α-elemental boron (R-3m) (at 5 GPa) was studied in DD-RSH-CAM, where its calculated lowest direct bandgap equals 2.395 eV. When B (amorphous) is measured, the smallest direct gap is 1.38 eV (film, from spectral dependence of imaginary permittivity, optical constants).